DFT results

[r2SCAN on PBEsol geometries] structurally amorphous Rh2Si, generated by melt quenching (remark: a learned potential made the glass): density of states at the Fermi level = 0.69 states/(eV atom), energy above the Pnma crystal = 0.174 eV/atom
[DFT (PBEsol)] cobalt metal (Co) (No. 225), free-standing (110) nanofilm (thickness 0.49 nm), number of atomic layers N = 4: density of states at the Fermi level = 1.05 states/(eV atom)
[DFT (PBEsol)] TaC (Fm-3m), randomly placed Al atoms on Ta sites, 5.8 per 100 lattice sites, or 12% of the Ta sites: density of states at the Fermi level = 0.28 states/(eV atom)
[DFT (PBEsol)] metallic rhodium (Rh) (No. 225), random substitution of rhodium by phosphorus, defect-to-lattice-site ratio 5.8:100: density of states at the Fermi level = 1.2 states/(eV atom)